Calculated properties

compound	system	method	remark	EFS − EIS [eV]
a Si dangling bond (backed by two O and one Si) near the interface of SiO2 on Si(110)	1.4 Å into the amorphous SiO2 from interface 1, total charge 0, reaction: Si• + NH3 → Si-NH2 + H	DFT (r2SCAN)	one path at one site in one model; the released atom ends up bonded, not free; an end point may not be fully relaxed; the path dips below its end; not checked against measurements	-0.51
trivalent silicon defect bonded to three carbon atoms near the interface of SiO2 on the polar faces of 4H-SiC	0.8 Å into the 4H-SiC from interface 1, the Si face, (0001), of 4H-SiC against SiO2, total charge 0, reaction: Si-H → bare Si + H in a nearby bond	RPBE	one path at one site in one model; the bonds that change differ from those named; the reactants have a lower arrangement; the same calculation in HSE06 missed its lab check	1.96
near-interface regular Ge-Ge bond in GeO2 on Ge(001)	1.1 Å into the Ge from interface 1, total charge 0, reaction: Ge-Ge + HF → Ge-F + H-Ge	r²SCAN+rVV10	one path at one site in one model; not checked against measurements	1.26
an O vacancy near the interface of HfO2/SiO2 on Si0.75Ge0.25(001) strained to Si	2.6 Å into the amorphous SiO2 from interface 1, the upper (001) face of Si0.75Ge0.25 against SiO2, total charge +1, reaction: among the atoms of Si-H-Si, a step that breaks Si-H and forms O-H	DFT (r2SCAN)	one path at one site in one model; not checked against measurements	1.18
O vacancy near the interface of HfO2/SiO2 on the (001) surface of Si	0.3 Å into the Si from interface 1, the upper (001) face of Si against SiO2, total charge 0, reaction: among the atoms of Si-Si + HCl, a step that breaks Si-Si, Hf-Cl and O-H and forms Si-H, Si-Cl and Si-H	HISS	one path at one site in one model; an end point may not be fully relaxed; the path dips below its end; not checked against measurements	1.14
near-interface Si dangling bond (back bonds: 2 N, 1 O) in Si4O5N2 on Si(001)	1.9 Å into the amorphous Si4O5N2 from interface 1, total charge 0, reaction: Si• + H2O → Si-OH + H	LC-ωPBE	one path at one site in one model; an end point may not be fully relaxed; the path dips below its start; not checked against measurements	-0.14
a Si dangling bond (backed by three O) near the interface of SiO2 on Si0.75Ge0.25(001) strained to Si	3.6 Å into the amorphous SiO2 from interface 2, total charge 0, reaction: Si• + HCl → Si-Cl + H	RPBE	one path at one site in one model; the released atom ends up bonded, not free; an end point may not be fully relaxed; the path dips below its start; not checked against measurements	-1.11
vacant O site near the interface of (001)-oriented monoclinic HfO2 on amorphous SiO2	2.2 Å into the amorphous SiO2 from interface 1, total charge +1, reaction: among the atoms of Si-H-Si, a step that breaks Hf-O, Hf-O, Si-O, Si-O and Si-H and forms Si-Si and O-H	DFT (r2SCAN)	one path at one site in one model; may include a change elsewhere in the stack; the products have a lower arrangement; not checked against measurements	2.26
near-interface As dangling bond backed by Al, Ga and In (one each) in an Al2O3 on As-terminated In0.5Ga0.5As(001) stack	1.0 Å into the In0.5Ga0.5As from interface 2, the lower As-terminated (001) face of In0.5Ga0.5As against Al2O3, total charge 0, reaction: As-H + HF → As-F + H2	DFT (r2SCAN)	one path at one site in one model; an end point may not be fully relaxed; the path dips below its start; not checked against measurements	0.89
V_O defect in the interface region of a-SiO2 on a-InGaZnO4	3.1 Å into the amorphous InGaZnO4 from interface 2, total charge 0, reaction: the O vacancy + H2 → 2 H on its cations	r²SCAN+rVV10	one path at one site in one model; an end point may not be fully relaxed; the path dips below its start; the path dips below its end; the reactants have a lower arrangement; not checked against measurements	-0.89
unsaturated bond on a C atom bonded to three Si atoms, close to the interface of Al2O3 on 4H-SiC(0001)	1.0 Å into the 4H-SiC from interface 2, the C face, (000-1), of 4H-SiC against Al2O3, total charge +1, reaction: among the atoms of C-H + H on an anion, a step that breaks C-H, O-Al and O-H and forms C-H, O-H and Al-O	DFT (r2SCAN)	one path at one site in one model; not checked against measurements	0.49
V_O defect in the interface region of a-HfO2 on a-InGaZn4O7	2.9 Å into the amorphous InGaZn4O7 from interface 2, total charge +1, reaction: H in the O vacancy → the vacancy + H on a nearby anion	DFT (r2SCAN)	one path at one site in one model; an end point may not be fully relaxed; may include a change elsewhere in the stack; not checked against measurements	0.28
three-coordinated Si defect (2 × Si, 1 × O neighbors) near the interface of Si(001) with HfO2	0.4 Å into the Si from interface 1, the upper (001) face of Si against HfO2, total charge 0, reaction: Si• + HF → Si-F + H	DFT (r2SCAN)	one path at one site in one model; the released atom ends up bonded, not free; an end point may not be fully relaxed; the reactants have a lower arrangement; not checked against measurements	-1.11
V_O defect in the interface region of a-La2O3 on a-SiO2	0.5 Å into the amorphous La2O3 from interface 1, total charge +2, reaction: H in the O vacancy + H on a nearby anion → the vacancy + H2	hybrid DFT (HSE06)	one path at one site in one model; the end is hardly a minimum; not checked against measurements	3.64
missing oxygen atom near the interface of o-Hf0.5Zr0.5O2(100) on a-SiO2	5.0 Å into the amorphous SiO2 from interface 1, total charge 0, reaction: Si-Si + H2O → Si-OH + H-Si	r²SCAN+rVV10	one path at one site in one model; may include a change elsewhere in the stack; the products have a lower arrangement; the start differs between HSE06 and r2SCAN; not checked against measurements	-1.30
three-coordinated Si defect (2 × Si, 1 × O neighbors) near the interface of Si(001) with Al2O3	0.6 Å into the Si from interface 1, the upper (001) face of Si against Al2O3, total charge 0, reaction: Si• + HF → Si-F + H	hybrid DFT (HSE06)	one path at one site in one model; the released atom ends up bonded, not free; not checked against measurements	-0.19
near-interface V_N, Si3N4 on the polar faces of GaN	5.3 Å into the amorphous Si3N4 from interface 2, the N face, (000-1), of GaN against Si3N4, total charge +2, reaction: H in the N vacancy → the vacancy + H on a nearby anion	DFT (r2SCAN)	one path at one site in one model; not checked against measurements	0.48
regular O atom near the interface of amorphous SiO2 on β-Ga2O3(-201)	1.3 Å into the amorphous SiO2 from interface 2, total charge +1, reaction: among the atoms of O-H, a step that breaks Ga-O, Ga-O and O-H and forms O-H	hybrid DFT (HSE06)	one path at one site in one model; the products have a lower arrangement; not checked against measurements	0.62
N DB with two Si back bonds near the Si3N4/(001) Si interface	1.6 Å into the amorphous Si3N4 from interface 1, total charge 0, reaction: N-H + H′2 → N-H′ + HH′	DFT (r2SCAN)	one path at one site in one model; not checked against measurements	0.00
Al(N)3 dangling-bond defect near the interfaces of Si3N4 with the polar faces of Al0.25Ga0.75N	0.7 Å into the Al0.25Ga0.75N from interface 1, the metal face, (0001), of Al0.25Ga0.75N against Si3N4, total charge 0, reaction: among the atoms of Al-H + HF, a step that breaks Al-H and N-H and forms H-H	HISS	one path at one site in one model; not checked against measurements	-0.20
regular Al–O bond near the interface between amorphous Al2O3 and amorphous ZrO2 on top of it	1.0 Å into the amorphous Al2O3 from interface 1, total charge 0, reaction: among the atoms of Al-O + HF, a step that breaks Zr-F, Zr-F, O-Al, O-H and Al-O and forms O-H, Al-F and Al-F	hybrid DFT (HSE06)	one path at one site in one model; an end point may not be fully relaxed; not checked against measurements	-0.23
N dangling bond with three Ga back bonds close to the interface of Al2SiO5 on (0001) GaN	1.1 Å into the GaN from interface 2, the N face, (000-1), of GaN against Al2SiO5, total charge 0, reaction: among the atoms of N• + H2, a step that breaks N-H and forms N-H	HISS	one path at one site in one model; the dangling bond's spin starts on another atom; not checked against measurements	0.00
near-interface Ga dangling bond with three N back-bonds at SiO2/GaN(1-100)	0.7 Å into the GaN from interface 1, total charge 0, reaction: Ga• + H2 → Ga-H + H	RPBE	one path at one site in one model; the end was held apart, and is no minimum; not checked against measurements	1.09
regular In–O bond near the interface between amorphous In3GaZn2O8 and amorphous Al2O3 on top of it	1.7 Å into the amorphous In3GaZn2O8 from interface 1, total charge 0, reaction: In-O + H2 → In-H + H-O	RPBE	one path at one site in one model; may include a change elsewhere in the stack; the end is hardly a minimum; not checked against measurements	0.57
V_N near the Si2N2O/Si(001) interface	1.4 Å into the amorphous Si2N2O from interface 1, total charge +1, reaction: among the atoms of the N vacancy + H2, a step that breaks N-Si, Si-Si and H-H and forms Si-H and Si-H	hybrid DFT (HSE06)	one path at one site in one model; not checked against measurements	-0.14
regular O atom near the a-Al2O3/a-InGaZn4O7 interface	1.3 Å into the amorphous Al2O3 from interface 2, total charge +1, reaction: O-H → H on another O, sought towards the channel's middle	hybrid DFT (HSE06)	one path at one site in one model; the reactants have a lower arrangement; the products have a lower arrangement; not checked against measurements	-0.09
regular Hf–O bond near the interface between amorphous InGa3Zn2O8 and amorphous HfO2 on top of it	1.6 Å into the amorphous HfO2 from interface 2, total charge 0, reaction: Hf-O + HF → Hf-F + H-O	HISS	one path at one site in one model; the start was held apart, and is no minimum; not checked against measurements	-1.22
regular In–O bond near the interface between amorphous InGaZnO4 and amorphous Al2O3 on top of it	2.0 Å into the amorphous InGaZnO4 from interface 1, total charge 0, reaction: In-O + NH3 → In-NH2 + H-O	DFT (r2SCAN)	one path at one site in one model; the bonds that change differ from those named; an end point may not be fully relaxed; the path dips below its end; not checked against measurements	0.38
O dangling bond backed by one Hf near the amorphous HfO2/monolayer WS2 interface	1.4 Å into the amorphous HfO2 from interface 1, total charge 0, reaction: O-H + H′2 → O-H′ + HH′	RPBE	one path at one site in one model; not checked against measurements	0.08